intermetallic CuAl₂ (001) surface in I4/mcm, No. 140, C16 structure, 16.8 Å slab, relaxed in the 1×1 cell, cut between atomic planes 1.20 Å apart, with Cu outermost on one side and Al on the other, on the side cut with Al outermost, for the outermost Al atom
functional: DFT-r2SCAN
d_min(Al–Cu), higher of 2 distinct values: 2.455 Å